compound; case; method; remark; result
polar Pca2₁ Hf₀.₅Zr₀.₅O₂ containing Sr on 6.25% of cation sites together with compensating O-site vacancies on 3.12% of O sites; stress-free, one quasi-random Hf15Zr15Sr2O62 cell, single domain, axis 1 the long one and 3 along the polarization as counted from fluorite; r2SCAN+rVV10; not checked against measurements; "elastic constant C11 356 GPa; elastic constant C22 347 GPa; elastic constant C33 352 GPa; elastic constant C23 115 GPa; elastic constant C13 112 GPa; elastic constant C12 138 GPa"
wurtzite AlN doped with 16.7% Gd on the cation sites; (0001) film at +3% biaxial strain, one quasi-random Al40Gd8N48 cell, single domain; r²SCAN; not checked against measurements; "elastic constant C11 274 GPa; elastic constant C12 102 GPa; elastic constant C13 104 GPa; elastic constant C33 252 GPa; elastic constant C44 105 GPa"
polar orthorhombic (Pca21) HfO2 with Al on 6.25% of the cation sites and Nb on 6.25% of the cation sites; (001) film at -2% biaxial strain, one quasi-random Hf28Al2Nb2O64 cell, single domain, axis 1 the long one and 3 along the polarization as counted from fluorite; LDA; not checked against measurements; "elastic constant C11 468 GPa; elastic constant C22 415 GPa; elastic constant C33 425 GPa; elastic constant C23 159 GPa; elastic constant C13 146 GPa; elastic constant C12 206 GPa"
layer-ordered wurtzite ZnO with Mg on 50% of cation sites, all in every second (0001) cation layer; stress-free, Zn24Mg24O48 cell, single domain; r2SCAN+rVV10; not checked against measurements; "elastic constant C11 209 GPa; elastic constant C12 120 GPa; elastic constant C13 106 GPa; elastic constant C33 179 GPa; elastic constant C44 46 GPa"
polar Pca2₁ Hf₀.₅Zr₀.₅O₂ containing Ba on 3.12% of cation sites together with compensating O-site vacancies on 1.56% of O sites; (111) film at -1% biaxial strain, one quasi-random Zr16Hf15BaO63 cell, single domain, axis 1 the long one and 3 along the polarization as counted from fluorite; r2SCAN+rVV10; not checked against measurements; "elastic constant C11 398 GPa; elastic constant C22 370 GPa; elastic constant C33 365 GPa; elastic constant C23 121 GPa; elastic constant C13 121 GPa; elastic constant C12 153 GPa"
wurtzite AlN with In on 8.33% of the cation sites; (0001) film at +2% biaxial strain, one quasi-random Al44In4N48 cell, single domain; r²SCAN; not checked against measurements; "elastic constant C11 349 GPa; elastic constant C12 107 GPa; elastic constant C13 102 GPa; elastic constant C33 317 GPa; elastic constant C44 119 GPa"
aluminum- and silicon-doped Pca2_1 HfO₂ with the two dopants on 6.25% and 3.12% of the cation sites respectively and 1.56% of the O sites vacant for charge compensation; stress-free, one quasi-random Hf29Al2SiO63 cell, single domain, axis 1 the long one and 3 along the polarization as counted from fluorite; HSE06; "not checked against measurements; the polar phase is strongly distorted"; "elastic constant C11 258 GPa; elastic constant C22 395 GPa; elastic constant C33 399 GPa; elastic constant C23 132 GPa; elastic constant C13 68 GPa; elastic constant C12 106 GPa"
wurtzite AlN alloyed with Mg and Hf at 8.33% and 8.33% of the cation sites, respectively; (0001) film at -1% biaxial strain, one quasi-random Al40Mg4Hf4N48 cell, single domain; GGA-PBEsol; not checked against measurements; "elastic constant C11 346 GPa; elastic constant C12 149 GPa; elastic constant C13 117 GPa; elastic constant C33 306 GPa; elastic constant C44 95 GPa"
wurtzite GaN alloyed with Mg and Si at 8.33% and 8.33% of the cation sites, respectively; stress-free, one quasi-random Ga40Mg4Si4N48 cell, single domain; r²SCAN; not checked against measurements; "elastic constant C11 350 GPa; elastic constant C12 128 GPa; elastic constant C13 94 GPa; elastic constant C33 376 GPa; elastic constant C44 95 GPa"
wurtzite AlN doped with 8.33% La on the cation sites; (0001) film at +1% biaxial strain, one quasi-random Al44La4N48 cell, single domain; r2SCAN+rVV10; not checked against measurements; "elastic constant C11 323 GPa; elastic constant C12 124 GPa; elastic constant C13 106 GPa; elastic constant C33 316 GPa; elastic constant C44 101 GPa"
wurtzite GaN with Sr on 12.5% of the cation sites and Hf on 12.5% of the cation sites; stress-free, one quasi-random Ga36Sr6Hf6N48 cell, single domain; r2SCAN+rVV10; not checked against measurements; "elastic constant C11 251 GPa; elastic constant C12 123 GPa; elastic constant C13 105 GPa; elastic constant C33 259 GPa; elastic constant C44 66 GPa"
polar Pca2₁ Hf₀.₅Zr₀.₅O₂ containing Sc on 6.25% of cation sites together with compensating O-site vacancies on 1.56% of O sites; (111) film at +1% biaxial strain, one quasi-random Hf15Zr15Sc2O63 cell, single domain, axis 1 the long one and 3 along the polarization as counted from fluorite; LDA; not checked against measurements; "elastic constant C11 378 GPa; elastic constant C22 390 GPa; elastic constant C33 389 GPa; elastic constant C23 132 GPa; elastic constant C13 119 GPa; elastic constant C12 152 GPa"
C-doped polar orthorhombic Hf₀.₅Zr₀.₅O₂ (Pca2₁) with C on 12.5% of cation sites; stress-free, one quasi-random Hf14Zr14C4O64 cell, single domain, axis 1 the long one and 3 along the polarization as counted from fluorite; GGA-PBEsol; not checked against measurements; "elastic constant C11 247 GPa; elastic constant C22 284 GPa; elastic constant C33 306 GPa; elastic constant C23 100 GPa; elastic constant C13 101 GPa; elastic constant C12 111 GPa"
wurtzite GaN alloyed with Zn and Zr at 8.33% and 8.33% of the cation sites, respectively; (0001) film at -2% biaxial strain, one quasi-random Ga40Zn4Zr4N48 cell, single domain; r2SCAN+rVV10; not checked against measurements; "elastic constant C11 353 GPa; elastic constant C12 164 GPa; elastic constant C13 118 GPa; elastic constant C33 375 GPa; elastic constant C44 77 GPa"
wurtzite GaN doped with 33.3% Gd on the cation sites; (0001) film at +3% biaxial strain, one quasi-random Ga32Gd16N48 cell, single domain; r²SCAN; not checked against measurements; "elastic constant C11 200 GPa; elastic constant C12 98 GPa; elastic constant C13 98 GPa; elastic constant C33 203 GPa; elastic constant C44 70 GPa"
polar orthorhombic (Pca21) HfO2 with N on 3.12% of the anion sites and F on 3.12% of the anion sites; stress-free, Hf32O60N2F2 cell, single domain, axis 1 the long one and 3 along the polarization as counted from fluorite; GGA-PBEsol; not checked against measurements; "elastic constant C11 393 GPa; elastic constant C22 398 GPa; elastic constant C33 398 GPa; elastic constant C23 135 GPa; elastic constant C13 119 GPa; elastic constant C12 152 GPa"